r²SCAN run on hcp Ag (space group P63/mmc), (10-10) surface, 14.9 Å film finished: work function φ = 4.34 eV; vs experiment: Ag (Fm-3m): work function = 4.64 eV
vdW-DF-cx run on NaY2ScS4(0 1 0) surface (space group #12), 3.9 Å film finished: work function φ = 2.29 eV
PBE run on NbMoS4, As_S (next to 2 Mo and 1 Nb) in a sheet, 12.5% As (remark: doubtful) finished: work function φ = 5.89 eV
LDA run on TiFeSb, (110) slab, about 8 Å thick, with Sc for the outermost Ti (remark: doubtful) finished: work function φ = 3.98 eV
vdW-DF-cx run on YCI (space group #12), 2D sheet, 2 layers finished: work function φ = 4.49 eV
PBE run on Au4Ag, (001) slab, about 7 Å thick ({110} on the underlying cubic axes), with Ni for the outermost Au finished: work function φ = 4.62 eV
r²SCAN+rVV10 run on zirconium disilicide (ZrSi2) (space group #63), (0 0 1) surface plane, 3.7 Å film finished: work function φ = 4.24 eV; vs experiment: ZrSi2 (Cmcm): work function = 3.8 eV (298 K)
LDA run on Be3Cu (space group C2/m), (001) surface, 6.4 Å film finished: work function φ = 4.38 eV
PBE run on Ir2Ni, (0001) film, about 13 Å thick ({111} on the underlying cubic axes) finished: work function φ = 5.54 eV
LDA run on PtNiSiGe(0 0 1) surface (space group #4), 14.1 Å film finished: work function φ = 5.02 eV
LDA run on TiIrSi2(0 0 1) surface (space group #11), 18.1 Å film finished: work function φ = 5.06 eV
r²SCAN+D3(BJ) run on BeSiP2(11-20) surface (space group #160), 5.4 Å film finished: work function φ = 5.73 eV
WC run on rock-salt TiN (space group Fm-3m), (110) surface, 6.0 Å film finished: work function φ = 3.10 eV; vs experiment: TiN (Fm-3m): work function = 3.74 eV (approximate value)
PBE run on Ni2Cu3 (space group C2/m), (001) surface, 4.0 Å film finished: work function φ = 4.58 eV
PBE run on SnGe(10-10) surface (space group #164), 7.4 Å film, hydrogen-capped (remark: doubtful) finished: work function φ = 4.40 eV
PBE run on ZrTiC2(1 1 0) surface (space group #123), 9.1 Å film finished: work function φ = 3.98 eV